Calculated properties

Crystal, Space group, Case, Theory, Workfunction [eV]
Co2TiSc(110) surface, P4/mmm, film thickness 8.4 Å, PBEsol, 4.03